## SnWO5 (space group Pc, monoclinic)
GGA-PBE results
mean electron mass: 0.52 m_e

## rocksalt HfC (space group Fm-3m, cubic)
DFT-LDA results
bulk modulus: 269 GPa
measured: bulk modulus 241 GPa (298 K)